DFT results

Crystal; Symmetry; Case; Theory; Result
InCl₃; No. 12; -; an independent-particle absorption spectrum (r²SCAN+rVV10, shifted to G0W0's gap); "ν_d 47.9; polarization anisotropy of the absorption onset 0.20 eV; theoretical maximum solar cell efficiency for a film 500 nm thick 0.0 %; optical absorption coefficient α at 230 nm 0.00 per μm; Δn(230 nm) 0.029; refractive index at 230 nm 1.98"
CsRbS; No. 62; gap: HSE06, wavelength: 589, thickness: 500; an independent-particle absorption spectrum (r²SCAN+rVV10, shifted to HSE06's gap); ν_d 15.3
GaBr₂O₄(ClO₂); No. 1; gap: HSE06, wavelength: 589, thickness: 500; an independent-particle absorption spectrum (r²SCAN, shifted to HSE06's gap); ν_d 28.8
AlSbO₃; No. 148; -; an independent-particle absorption spectrum (r²SCAN+rVV10, shifted to G0W0's gap); "ν_d 38.0; polarization anisotropy of the absorption onset 0.02 eV; theoretical maximum solar cell efficiency for a film 500 nm thick 0.0 %; optical absorption coefficient α at 230 nm 0.00 per μm; Δn(230 nm) 0.226; refractive index at 230 nm 2.23"